DFT results

Pt7Ta in C2/m by TM → DOS near EF (about ±0.4 eV) 0.788 states/eV per atom
In4CoFe3Ti8 in P1 by vdW-DF-C09 → DOS near EF (about ±0.4 eV) 0.859 states/eV per atom